Relaxed structures from a DFT study of In at the Σ13 (431)[-111] symmetric tilt grain boundary in bcc Mo

They can include metastable forms and reference structures, such as a clean host or a free molecule. Learned potentials proposed many of the starting structures, and made any amorphous part.

A periodic cell (InMo159), relaxed in r2SCAN with the first 24 atoms held:
160
Lattice="10.9146 0 0 -4.5478 9.2756 0 0 0 25.2111" pbc="T T T"
Mo 1.447 1.663 0.618
Mo 4.175 1.663 0.618
Mo 6.904 1.663 0.618
Mo 9.633 1.663 0.618
Mo -2.049 4.208 0.898
Mo 0.68 4.208 0.898
Mo 3.409 4.208 0.898
Mo 6.138 4.208 0.898
Mo -2.865 6.838 1.715
Mo -0.137 6.838 1.715
Mo 2.592 6.838 1.715
Mo 5.321 6.838 1.715
Mo -0.591 2.2 23.496
Mo 2.138 2.2 23.496
Mo 4.866 2.2 23.496
Mo 7.595 2.2 23.496
Mo -4.323 8.845 24.313
Mo -1.594 8.845 24.313
Mo 1.135 8.845 24.313
Mo 3.864 8.845 24.313
Mo -0.827 6.301 24.593
Mo 1.902 6.301 24.593
Mo 4.63 6.301 24.593
Mo 7.359 6.301 24.593
Mo -3.899 9.244 2.332
Mo -1.164 9.242 2.33
Mo 1.559 9.245 2.328
Mo 4.287 9.239 2.323
Mo -0.269 2.516 2.943
Mo 2.462 2.515 2.941
Mo 5.191 2.516 2.94
Mo 7.918 2.517 2.943
Mo -1.127 4.977 3.455
Mo 1.603 4.976 3.458
Mo 4.329 4.974 3.458
Mo 7.058 4.977 3.454
Mo -2.059 7.48 4.156
Mo 0.674 7.475 4.159
Mo 3.403 7.485 4.155
Mo 6.129 7.479 4.162
Mo 1.582 0.707 4.769
Mo 4.295 0.71 4.784
Mo 7.034 0.707 4.771
Mo 9.758 0.708 4.766
Mo 0.654 3.213 5.362
Mo 3.388 3.207 5.368
Mo 6.109 3.21 5.374
Mo 8.833 3.214 5.369
Mo -0.237 5.705 5.964
Mo 2.502 5.696 5.969
Mo 5.225 5.694 5.968
Mo 7.964 5.691 5.974
Mo -3.894 8.196 6.624
Mo -1.155 8.204 6.626
Mo 1.568 8.203 6.634
Mo 4.289 8.199 6.634
Mo -0.255 1.401 7.158
Mo 5.238 1.417 7.223
Mo 7.946 1.413 7.219
Mo 2.484 1.426 7.26
Mo -1.133 3.905 7.844
Mo 4.319 3.921 7.832
Mo 7.032 3.929 7.827
Mo 1.603 3.978 7.782
Mo -2.061 6.425 8.443
Mo 0.669 6.435 8.447
Mo 6.121 6.417 8.446
Mo 3.413 6.438 8.455
Mo -2.956 8.836 9.127
Mo -0.243 8.922 9.143
Mo 2.467 8.918 9.15
Mo 5.209 8.941 9.164
In 0.68 2.099 9.686
Mo 3.488 2.108 9.678
Mo 6.156 2.108 9.662
Mo 8.814 2.101 9.656
Mo -0.234 4.723 10.287
Mo 2.511 4.653 10.277
Mo 5.25 4.658 10.284
Mo 7.965 4.66 10.28
Mo 4.204 7.049 10.902
Mo 6.947 7.043 10.9
Mo -1.242 7.071 10.911
Mo 1.494 7.075 10.9
Mo 2.47 0.414 11.661
Mo 5.22 0.409 11.711
Mo 7.931 0.416 11.72
Mo 10.634 0.376 11.778
Mo -0.97 2.959 11.974
Mo 4.476 2.967 12.01
Mo 7.185 2.966 11.998
Mo 1.791 2.993 12.061
Mo -3.266 7.602 13.229
Mo -0.547 7.629 13.235
Mo 2.183 7.61 13.236
Mo 4.909 7.599 13.239
Mo 0.215 5.074 13.516
Mo 2.954 5.061 13.527
Mo 5.684 5.06 13.516
Mo 8.424 5.059 13.499
Mo 1.049 2.442 14.344
Mo 3.779 2.438 14.347
Mo 6.508 2.434 14.333
Mo 9.234 2.435 14.309
Mo 2.067 0.032 14.938
Mo 7.527 0.027 14.946
Mo 10.254 0.03 14.94
Mo 4.801 0.035 14.954
Mo -1.56 6.756 15.556
Mo 1.166 6.757 15.556
Mo 3.896 6.756 15.56
Mo 6.629 6.752 15.552
Mo -0.705 4.297 16.064
Mo 2.025 4.299 16.076
Mo 4.757 4.296 16.074
Mo 7.487 4.295 16.066
Mo 0.221 1.791 16.774
Mo 2.956 1.793 16.779
Mo 5.688 1.793 16.778
Mo 8.416 1.791 16.77
Mo -3.405 8.565 17.384
Mo -0.678 8.567 17.388
Mo 2.052 8.565 17.391
Mo 4.781 8.563 17.386
Mo -2.484 6.061 17.988
Mo 0.243 6.062 17.988
Mo 2.972 6.063 17.99
Mo 5.703 6.061 17.988
Mo -1.605 3.574 18.579
Mo 1.123 3.575 18.58
Mo 3.853 3.575 18.581
Mo 6.583 3.575 18.58
Mo 2.057 1.062 19.249
Mo 7.517 1.061 19.249
Mo 10.245 1.062 19.249
Mo 4.787 1.062 19.25
Mo -1.611 7.85 19.839
Mo 6.575 7.85 19.839
Mo 1.118 7.85 19.84
Mo 3.848 7.85 19.839
Mo -0.689 5.347 20.441
Mo 2.039 5.347 20.441
Mo 4.769 5.346 20.441
Mo 7.498 5.347 20.441
Mo 0.226 2.844 21.055
Mo 2.955 2.843 21.056
Mo 5.684 2.844 21.055
Mo 8.412 2.843 21.055
Mo 1.155 0.339 21.759
Mo 3.884 0.339 21.759
Mo 6.613 0.339 21.759
Mo 9.342 0.339 21.759
Mo -2.537 7.156 22.271
Mo 0.192 7.156 22.271
Mo 2.921 7.156 22.27
Mo 5.65 7.156 22.27
Mo -1.617 4.606 22.885
Mo 1.112 4.605 22.885
Mo 3.841 4.606 22.884
Mo 6.569 4.606 22.885

A slab (InMo159), relaxed in r2SCAN with the first 24 atoms held:
160
Lattice="10.9146 0 0 -4.5478 9.2756 0 0 0 36.94" pbc="T T F"
Mo -0.585 2.224 16.757
Mo 2.144 2.224 16.757
Mo 4.873 2.224 16.757
Mo 7.601 2.224 16.757
Mo -4.319 8.871 17.565
Mo -1.59 8.871 17.565
Mo 1.139 8.871 17.565
Mo 3.868 8.871 17.565
Mo -0.819 6.332 17.856
Mo 1.911 6.332 17.856
Mo 4.639 6.332 17.856
Mo 7.368 6.332 17.856
Mo 1.452 1.682 19.084
Mo 4.18 1.682 19.084
Mo 6.909 1.682 19.084
Mo 9.638 1.682 19.084
Mo -2.052 4.222 19.363
Mo 0.677 4.222 19.363
Mo 3.405 4.222 19.363
Mo 6.134 4.222 19.363
Mo -2.862 6.845 20.187
Mo -0.134 6.845 20.187
Mo 2.595 6.845 20.187
Mo 5.324 6.845 20.187
Mo -3.423 7.445 6.495
Mo -0.694 7.445 6.495
Mo 2.034 7.445 6.495
Mo 4.763 7.445 6.495
Mo 0.178 5.026 7.018
Mo 2.907 5.026 7.018
Mo 5.636 5.026 7.018
Mo 8.364 5.026 7.018
Mo 1.14 2.524 7.619
Mo 3.869 2.524 7.619
Mo 6.598 2.524 7.619
Mo 9.326 2.524 7.619
Mo 2.032 0.049 8.11
Mo 4.761 0.049 8.11
Mo 7.49 0.049 8.11
Mo 10.219 0.049 8.11
Mo -1.568 6.811 8.77
Mo 1.161 6.811 8.77
Mo 3.889 6.811 8.77
Mo 6.618 6.811 8.77
Mo -0.681 4.309 9.373
Mo 2.048 4.309 9.373
Mo 4.776 4.309 9.373
Mo 7.505 4.309 9.373
Mo 0.263 1.81 9.999
Mo 2.991 1.81 9.999
Mo 5.72 1.81 9.999
Mo 8.449 1.81 9.999
Mo -3.396 8.607 10.602
Mo -0.667 8.607 10.602
Mo 2.062 8.607 10.602
Mo 4.79 8.607 10.602
Mo -2.493 6.095 11.257
Mo 0.236 6.095 11.257
Mo 2.964 6.095 11.257
Mo 5.693 6.095 11.257
Mo -1.598 3.586 11.85
Mo 1.13 3.586 11.85
Mo 3.859 3.586 11.85
Mo 6.588 3.586 11.85
Mo 2.063 1.082 12.499
Mo 4.791 1.082 12.499
Mo 7.52 1.082 12.499
Mo 10.248 1.082 12.498
Mo -1.614 7.885 13.09
Mo 1.115 7.885 13.09
Mo 3.844 7.885 13.09
Mo 6.572 7.885 13.09
Mo -0.675 5.378 13.701
Mo 2.054 5.378 13.701
Mo 4.782 5.378 13.701
Mo 7.511 5.378 13.701
Mo 0.236 2.873 14.312
Mo 2.965 2.873 14.312
Mo 5.694 2.873 14.312
Mo 8.422 2.873 14.312
Mo 1.163 0.368 15.008
Mo 3.892 0.368 15.008
Mo 6.621 0.368 15.008
Mo 9.349 0.368 15.008
Mo -2.529 7.182 15.522
Mo 0.2 7.182 15.522
Mo 2.928 7.182 15.522
Mo 5.657 7.182 15.522
Mo -1.609 4.631 16.149
Mo 1.12 4.632 16.149
Mo 3.849 4.631 16.149
Mo 6.577 4.631 16.149
Mo -3.887 9.255 20.79
Mo -1.164 9.258 20.799
Mo 1.567 9.255 20.793
Mo 4.297 9.257 20.8
Mo -0.261 2.534 21.414
Mo 2.466 2.532 21.417
Mo 5.193 2.533 21.415
Mo 7.923 2.533 21.414
Mo -1.115 4.99 21.931
Mo 1.614 4.992 21.932
Mo 4.341 4.993 21.933
Mo 7.071 4.99 21.934
Mo -2.044 7.496 22.629
Mo 0.686 7.495 22.629
Mo 3.412 7.493 22.624
Mo 6.145 7.495 22.627
Mo 1.584 0.73 23.247
Mo 4.319 0.727 23.241
Mo 7.045 0.728 23.238
Mo 9.775 0.721 23.23
Mo 3.383 3.232 23.849
Mo 6.11 3.232 23.845
Mo 8.845 3.227 23.849
Mo 0.656 3.232 23.856
Mo -0.219 5.704 24.442
Mo 5.236 5.706 24.442
Mo 7.967 5.704 24.441
Mo 2.509 5.705 24.45
Mo -3.876 8.211 25.096
Mo -1.148 8.208 25.086
Mo 1.582 8.203 25.087
Mo 4.317 8.221 25.086
Mo 2.504 1.444 25.689
Mo 5.225 1.446 25.689
Mo 7.962 1.442 25.675
Mo -0.218 1.451 25.708
Mo -1.131 3.959 26.335
Mo 1.607 3.956 26.337
Mo 4.327 3.951 26.334
Mo 7.056 3.96 26.326
Mo -2.012 6.431 26.948
Mo 0.701 6.433 26.943
Mo 3.445 6.433 26.942
Mo 6.161 6.44 26.94
Mo -2.95 8.923 27.573
Mo -0.233 8.932 27.553
Mo 2.499 8.927 27.556
Mo 5.228 8.938 27.573
Mo 0.674 2.151 28.142
Mo 3.391 2.16 28.206
Mo 6.157 2.157 28.15
Mo 8.851 2.156 28.158
Mo -0.218 4.622 28.834
Mo 2.515 4.722 28.794
Mo 5.22 4.669 28.828
Mo 7.935 4.688 28.813
Mo -1.142 7.15 29.325
Mo 1.579 7.148 29.309
Mo 4.339 7.17 29.329
Mo 7.024 7.156 29.312
Mo 2.507 0.298 29.904
Mo 5.196 0.364 29.915
Mo 7.886 0.373 29.917
Mo 10.683 0.429 29.916
Mo -1.308 2.819 30.421
Mo 4.376 2.777 30.434
Mo 7.008 2.792 30.45
In 1.515 2.906 30.88

A slab (InMo160), relaxed in r2SCAN with the first 24 atoms held:
161
Lattice="10.9146 0 0 -4.5478 9.2756 0 0 0 36.94" pbc="T T F"
Mo -0.585 2.224 16.757
Mo 2.144 2.224 16.757
Mo 4.873 2.224 16.757
Mo 7.601 2.224 16.757
Mo -4.319 8.871 17.565
Mo -1.59 8.871 17.565
Mo 1.139 8.871 17.565
Mo 3.868 8.871 17.565
Mo -0.819 6.332 17.856
Mo 1.911 6.332 17.856
Mo 4.639 6.332 17.856
Mo 7.368 6.332 17.856
Mo 1.452 1.682 19.084
Mo 4.18 1.682 19.084
Mo 6.909 1.682 19.084
Mo 9.638 1.682 19.084
Mo -2.052 4.222 19.363
Mo 0.677 4.222 19.363
Mo 3.405 4.222 19.363
Mo 6.134 4.222 19.363
Mo -2.862 6.845 20.187
Mo -0.134 6.845 20.187
Mo 2.595 6.845 20.187
Mo 5.324 6.845 20.187
Mo -3.422 7.448 6.495
Mo -0.694 7.448 6.495
Mo 2.035 7.448 6.495
Mo 4.764 7.448 6.495
Mo 0.179 5.028 7.018
Mo 2.908 5.028 7.018
Mo 5.637 5.028 7.018
Mo 8.365 5.028 7.018
Mo 1.141 2.526 7.618
Mo 3.869 2.526 7.618
Mo 6.598 2.526 7.618
Mo 9.327 2.526 7.619
Mo 2.033 0.051 8.11
Mo 4.762 0.051 8.11
Mo 7.49 0.051 8.11
Mo 10.219 0.051 8.11
Mo -1.568 6.813 8.77
Mo 1.161 6.813 8.77
Mo 3.89 6.813 8.77
Mo 6.618 6.813 8.77
Mo -0.68 4.311 9.372
Mo 2.048 4.311 9.372
Mo 4.777 4.311 9.372
Mo 7.506 4.311 9.372
Mo 0.263 1.812 9.999
Mo 2.992 1.812 9.998
Mo 5.72 1.811 9.999
Mo 8.449 1.812 9.999
Mo -3.395 8.609 10.602
Mo -0.667 8.609 10.602
Mo 2.062 8.609 10.602
Mo 4.791 8.609 10.602
Mo -2.493 6.097 11.257
Mo 0.236 6.097 11.257
Mo 2.965 6.097 11.257
Mo 5.694 6.097 11.257
Mo -1.598 3.587 11.849
Mo 1.131 3.587 11.849
Mo 3.859 3.587 11.849
Mo 6.588 3.587 11.85
Mo 2.063 1.083 12.498
Mo 4.792 1.083 12.498
Mo 7.52 1.083 12.498
Mo 10.249 1.083 12.498
Mo -1.614 7.886 13.09
Mo 1.115 7.886 13.09
Mo 3.844 7.886 13.09
Mo 6.572 7.886 13.09
Mo -0.675 5.379 13.701
Mo 2.054 5.379 13.701
Mo 4.783 5.379 13.701
Mo 7.511 5.379 13.701
Mo 0.237 2.873 14.312
Mo 2.965 2.873 14.312
Mo 5.694 2.873 14.312
Mo 8.423 2.873 14.312
Mo 1.164 0.369 15.008
Mo 3.892 0.368 15.008
Mo 6.621 0.368 15.008
Mo 9.35 0.369 15.008
Mo -2.529 7.183 15.522
Mo 0.199 7.182 15.522
Mo 2.928 7.182 15.521
Mo 5.657 7.182 15.521
Mo -1.609 4.632 16.149
Mo 1.12 4.631 16.149
Mo 3.848 4.631 16.148
Mo 6.577 4.632 16.149
Mo -3.889 9.255 20.793
Mo -1.16 9.255 20.793
Mo 1.568 9.256 20.795
Mo 4.297 9.255 20.792
Mo -0.262 2.531 21.415
Mo 2.468 2.532 21.416
Mo 5.196 2.533 21.415
Mo 7.924 2.532 21.415
Mo -1.115 4.991 21.931
Mo 1.613 4.992 21.932
Mo 4.342 4.992 21.93
Mo 7.07 4.992 21.928
Mo -2.042 7.497 22.63
Mo 0.685 7.496 22.629
Mo 3.413 7.497 22.629
Mo 6.143 7.497 22.629
Mo 1.592 0.727 23.239
Mo 4.321 0.726 23.239
Mo 7.048 0.725 23.234
Mo 9.776 0.728 23.238
Mo 0.658 3.234 23.848
Mo 3.385 3.232 23.846
Mo 8.84 3.235 23.846
Mo 6.111 3.233 23.85
Mo -0.216 5.706 24.443
Mo 2.514 5.705 24.443
Mo 5.239 5.706 24.44
Mo 7.968 5.707 24.441
Mo -3.878 8.211 25.089
Mo -1.15 8.21 25.093
Mo 1.58 8.209 25.097
Mo 4.311 8.211 25.09
Mo -0.218 1.445 25.685
Mo 2.506 1.444 25.683
Mo 5.231 1.446 25.682
Mo 7.961 1.444 25.692
Mo -1.13 3.951 26.329
Mo 1.608 3.955 26.33
Mo 4.324 3.959 26.345
Mo 7.05 3.959 26.338
Mo -2.023 6.442 26.932
Mo 0.714 6.435 26.935
Mo 3.44 6.441 26.944
Mo 6.166 6.44 26.938
Mo -2.954 8.929 27.572
Mo -0.228 8.936 27.577
Mo 2.503 8.944 27.562
Mo 5.231 8.936 27.571
Mo 8.875 2.149 28.156
Mo 0.702 2.151 28.171
Mo 3.429 2.159 28.168
Mo 6.158 2.158 28.175
Mo -0.284 4.641 28.747
Mo 5.201 4.677 28.831
Mo 7.921 4.667 28.809
Mo 2.49 4.676 28.871
Mo 7.051 7.148 29.316
Mo 1.607 7.163 29.348
Mo 4.321 7.155 29.33
Mo -1.128 7.138 29.366
Mo 2.455 0.348 29.93
Mo 5.167 0.383 29.931
Mo 7.926 0.389 29.914
Mo 10.636 0.402 29.936
Mo 7.06 2.815 30.439
Mo 1.598 2.782 30.48
Mo 4.285 2.791 30.454
Mo -1.135 2.856 30.472
In 0.605 5.356 31.343

A slab (InMo159), relaxed in r2SCAN with the first 24 atoms held:
160
Lattice="10.9146 0 0 -4.5478 9.2756 0 0 0 36.94" pbc="T T F"
Mo -0.585 2.224 16.757
Mo 2.144 2.224 16.757
Mo 4.873 2.224 16.757
Mo 7.601 2.224 16.757
Mo -4.319 8.871 17.565
Mo -1.59 8.871 17.565
Mo 1.139 8.871 17.565
Mo 3.868 8.871 17.565
Mo -0.819 6.332 17.856
Mo 1.911 6.332 17.856
Mo 4.639 6.332 17.856
Mo 7.368 6.332 17.856
Mo 1.452 1.682 19.084
Mo 4.18 1.682 19.084
Mo 6.909 1.682 19.084
Mo 9.638 1.682 19.084
Mo -2.052 4.222 19.363
Mo 0.677 4.222 19.363
Mo 3.405 4.222 19.363
Mo 6.134 4.222 19.363
Mo -2.862 6.845 20.187
Mo -0.134 6.845 20.187
Mo 2.595 6.845 20.187
Mo 5.324 6.845 20.187
Mo -3.42 7.45 6.495
Mo -0.692 7.45 6.495
Mo 2.037 7.45 6.495
Mo 4.766 7.451 6.495
Mo 0.181 5.031 7.017
Mo 2.91 5.031 7.018
Mo 5.638 5.031 7.017
Mo 8.367 5.031 7.017
Mo 1.143 2.529 7.618
Mo 3.871 2.529 7.618
Mo 6.6 2.529 7.618
Mo 9.329 2.529 7.618
Mo 2.035 0.054 8.11
Mo 4.764 0.054 8.11
Mo 7.492 0.054 8.11
Mo 10.221 0.054 8.11
Mo -1.566 6.815 8.769
Mo 1.163 6.816 8.769
Mo 3.892 6.815 8.769
Mo 6.62 6.815 8.769
Mo -0.679 4.313 9.372
Mo 2.05 4.313 9.372
Mo 4.779 4.313 9.372
Mo 7.507 4.313 9.372
Mo 0.265 1.814 9.998
Mo 2.993 1.814 9.998
Mo 5.722 1.814 9.998
Mo 8.451 1.814 9.998
Mo -3.394 8.611 10.602
Mo -0.665 8.611 10.602
Mo 2.064 8.611 10.602
Mo 4.792 8.611 10.602
Mo -2.491 6.099 11.257
Mo 0.237 6.099 11.257
Mo 2.966 6.099 11.257
Mo 5.695 6.099 11.257
Mo -1.597 3.589 11.849
Mo 1.132 3.589 11.849
Mo 3.861 3.589 11.849
Mo 6.589 3.589 11.849
Mo 2.064 1.085 12.498
Mo 4.793 1.085 12.498
Mo 7.521 1.085 12.499
Mo 10.25 1.085 12.498
Mo -1.613 7.888 13.09
Mo 1.116 7.888 13.09
Mo 3.845 7.888 13.09
Mo 6.573 7.888 13.09
Mo -0.674 5.381 13.701
Mo 2.055 5.38 13.701
Mo 4.784 5.38 13.701
Mo 7.513 5.381 13.701
Mo 0.237 2.875 14.312
Mo 2.966 2.874 14.312
Mo 5.694 2.875 14.312
Mo 8.423 2.874 14.312
Mo 1.164 0.37 15.008
Mo 3.893 0.37 15.007
Mo 6.621 0.37 15.008
Mo 9.35 0.369 15.007
Mo -2.529 7.184 15.521
Mo 0.2 7.183 15.522
Mo 2.928 7.183 15.521
Mo 5.657 7.184 15.522
Mo -1.609 4.633 16.149
Mo 1.12 4.632 16.149
Mo 6.577 4.631 16.149
Mo 3.849 4.633 16.151
Mo -3.89 9.255 20.79
Mo -1.163 9.254 20.794
Mo 1.567 9.256 20.79
Mo 4.295 9.255 20.791
Mo -0.263 2.53 21.416
Mo 2.465 2.53 21.416
Mo 5.193 2.532 21.417
Mo 7.923 2.531 21.419
Mo -1.116 4.991 21.93
Mo 1.614 4.99 21.93
Mo 4.341 4.99 21.929
Mo 7.072 4.99 21.928
Mo -2.051 7.5 22.636
Mo 0.688 7.495 22.629
Mo 3.412 7.499 22.627
Mo 6.139 7.493 22.622
Mo 1.59 0.727 23.245
Mo 4.32 0.727 23.239
Mo 7.049 0.727 23.236
Mo 9.782 0.723 23.241
Mo 0.655 3.233 23.848
Mo 8.837 3.235 23.847
Mo 3.381 3.23 23.854
Mo 6.105 3.236 23.852
Mo -0.217 5.706 24.432
Mo 2.518 5.699 24.442
Mo 5.245 5.716 24.438
Mo 7.966 5.708 24.442
Mo -3.875 8.218 25.114
Mo -1.146 8.21 25.084
Mo 1.578 8.214 25.09
Mo 4.312 8.21 25.09
Mo -0.229 1.447 25.682
Mo 2.502 1.444 25.68
Mo 5.228 1.444 25.683
Mo 7.959 1.45 25.676
Mo -1.131 3.953 26.329
Mo 1.598 3.956 26.329
Mo 7.048 3.961 26.336
Mo 4.327 3.95 26.352
Mo -2.016 6.432 26.933
Mo 0.716 6.437 26.923
Mo 3.446 6.435 26.936
Mo 6.159 6.436 26.946
Mo -2.965 8.923 27.547
Mo -0.251 8.934 27.577
Mo 2.505 8.935 27.55
Mo 5.218 8.952 27.576
Mo 0.716 2.144 28.185
Mo 6.155 2.148 28.165
Mo 3.42 2.151 28.18
Mo 8.874 2.182 28.161
Mo -0.249 4.669 28.801
Mo 2.468 4.684 28.826
Mo 5.208 4.685 28.843
Mo 7.92 4.691 28.817
Mo -1.115 7.101 29.283
Mo 1.601 7.147 29.323
Mo 4.318 7.166 29.314
Mo 7.064 7.175 29.334
Mo 5.258 0.327 29.885
Mo 7.918 0.379 29.943
Mo 10.563 0.449 29.921
Mo 4.241 2.74 30.423
Mo 7.023 2.789 30.427
Mo 1.502 2.926 30.428
In 2.452 0.211 30.529
Mo -1.19 2.852 30.45
